Calculated properties

ferroelectric orthorhombic (Pca2_1) Hf0.5Zr0.5O2(111) sandwiched between short-circuited Ir(111) electrodes, 6 cation planes thick, ordered alloy, fcc Ir strained to fit the film, abrupt single-domain model, polarization counted from cubic fluorite, polarized from bottom to top, with one O vacancy just above cation plane 4 from the bottom (by its place in the cubic fluorite), on a site that is threefold in the bulk, one per 45 Å², neutral cell, planes counted from the interface that the polarization points away from by r2SCAN+rVV10 (remark: not checked against measurements; the defect may be spread over several sites) -> PDOS of cation plane 1 at the Fermi level 0.062 per eV per cation, PDOS of cation plane 2 at the Fermi level 0.0033 per eV per cation, PDOS of cation plane 3 at the Fermi level 0.00016 per eV per cation, PDOS of cation plane 4 at the Fermi level 0.00018 per eV per cation, PDOS of cation plane 5 at the Fermi level 0.0037 per eV per cation, PDOS of cation plane 6 at the Fermi level 0.068 per eV per cation
NiAl/Ga0.67Sc0.33N/NiAl stack in short circuit ((0001)-oriented wurtzite film, Ni-terminated (001) electrodes), 8 cation planes thick, ordered alloy with zigzag chains of the rarer cation, CsCl-type NiAl strained to fit the film, abrupt single-domain model, planes numbered from the interface P points away from by r2SCAN+rVV10 (remark: not checked against measurements) -> PDOS of cation plane 1 at the Fermi level 0.023 per eV per cation, PDOS of cation plane 2 at the Fermi level 0.0033 per eV per cation, PDOS of cation plane 3 at the Fermi level 0.00042 per eV per cation, PDOS of cation plane 4 at the Fermi level 9.5e-05 per eV per cation, PDOS of cation plane 5 at the Fermi level 0.00029 per eV per cation, PDOS of cation plane 6 at the Fermi level 0.0019 per eV per cation
shorted metal-insulator-metal capacitor with CoAl(110) electrodes and a wurtzite AlN(0001) dielectric, 8 cation planes thick, CsCl-type CoAl strained to fit the film, abrupt single-domain model, polarized from bottom to top, with one N vacancy in the outermost layer at the top interface, one per 42 Å², neutral cell, planes counted from the interface that the polarization points away from by r2SCAN+rVV10 (remark: not checked against measurements) -> PDOS of cation plane 1 at the Fermi level 0.0065 per eV per cation, PDOS of cation plane 2 at the Fermi level 0.00072 per eV per cation, PDOS of cation plane 3 at the Fermi level 7e-05 per eV per cation, PDOS of cation plane 4 at the Fermi level 1.7e-05 per eV per cation, PDOS of cation plane 5 at the Fermi level 7.1e-05 per eV per cation, PDOS of cation plane 6 at the Fermi level 0.00066 per eV per cation
ferroelectric o-phase (Pca21) Hf0.5Zr0.5O2 (001) layer between two grounded W (110) contacts, 8 cation planes thick, ordered alloy, bcc W strained to fit the film, abrupt single-domain model, polarization counted from cubic fluorite, with Sc in place of all the outermost cations and 1/2 O removed for each outermost cation at its top interface, polarized away from the top interface, planes counted from the interface that the polarization points away from by r2SCAN+rVV10 (remark: not checked against measurements) -> PDOS of cation plane 1 at the Fermi level 0.056 per eV per cation, PDOS of cation plane 2 at the Fermi level 0.0030 per eV per cation, PDOS of cation plane 3 at the Fermi level 0.00027 per eV per cation, PDOS of cation plane 4 at the Fermi level 2.4e-05 per eV per cation, PDOS of cation plane 5 at the Fermi level 5.1e-05 per eV per cation, PDOS of cation plane 6 at the Fermi level 0.00062 per eV per cation
ferroelectric orthorhombic (Pca2_1) Hf0.5Zr0.5O2(111) sandwiched between short-circuited Rh(111) electrodes, 6 cation planes thick, ordered alloy, fcc Rh strained to fit the film, abrupt single-domain model, polarization counted from cubic fluorite, with 1 O added for each outermost cation at its top interface, polarized away from the top interface, planes counted from the interface that the polarization points away from by r2SCAN+rVV10 (remark: not checked against measurements) -> PDOS of cation plane 1 at the Fermi level 0.0097 per eV per cation, PDOS of cation plane 2 at the Fermi level 0.00047 per eV per cation, PDOS of cation plane 3 at the Fermi level 2.8e-05 per eV per cation, PDOS of cation plane 4 at the Fermi level 0.00015 per eV per cation, PDOS of cation plane 5 at the Fermi level 0.0036 per eV per cation, PDOS of cation plane 6 at the Fermi level 0.061 per eV per cation
shorted capacitor of polar (Pca21) Hf0.5Zr0.5O2 (001) on Ti-ended TiN(111) and under Au(111), 8 cation planes thick, ordered alloy, rock-salt TiN and fcc Au strained to fit the film, abrupt single-domain model, polarization counted from cubic fluorite, polarized away from the top interface, planes counted from the interface that the polarization points away from by r2SCAN+rVV10 (remark: not checked against measurements; the film became distorted at an interface) -> PDOS of cation plane 1 at the Fermi level 0.010 per eV per cation, PDOS of cation plane 2 at the Fermi level 0.00092 per eV per cation, PDOS of cation plane 3 at the Fermi level 7e-05 per eV per cation, PDOS of cation plane 4 at the Fermi level 2.6e-05 per eV per cation, PDOS of cation plane 5 at the Fermi level 0.00028 per eV per cation, PDOS of cation plane 6 at the Fermi level 0.0054 per eV per cation
shorted capacitor of polar (Pca21) Hf0.5Zr0.5O2 (001) on Ti-ended TiN(111) and under Ir(111), 8 cation planes thick, ordered alloy, rock-salt TiN and fcc Ir strained to fit the film, abrupt single-domain model, polarization counted from cubic fluorite, polarized away from the top interface, planes counted from the interface that the polarization points away from by r2SCAN+rVV10 (remark: not checked against measurements; the top electrode is strained by up to 6.9%; the film became distorted at an interface) -> PDOS of cation plane 1 at the Fermi level 0.054 per eV per cation, PDOS of cation plane 2 at the Fermi level 0.0035 per eV per cation, PDOS of cation plane 3 at the Fermi level 0.00029 per eV per cation, PDOS of cation plane 4 at the Fermi level 4.8e-05 per eV per cation, PDOS of cation plane 5 at the Fermi level 0.00027 per eV per cation, PDOS of cation plane 6 at the Fermi level 0.0054 per eV per cation
a shorted capacitor of monoclinic (P21/c) Hf0.5Zr0.5O2 (001) between O-ended RuO2(100) electrodes, 8 cation planes thick, ordered alloy, clamped to the polar phase's lattice, twofold axis a along the polar phase's long axis, rutile RuO2 strained to fit the film, abrupt single-domain model, planes counted from an interface, mean of both sides by r2SCAN+rVV10 (remark: not checked against measurements) -> PDOS of cation plane 1 at the Fermi level 0.038 per eV per cation, PDOS of cation plane 2 at the Fermi level 0.0016 per eV per cation, PDOS of cation plane 3 at the Fermi level 0.00018 per eV per cation, PDOS of cation plane 4 at the Fermi level 1.2e-05 per eV per cation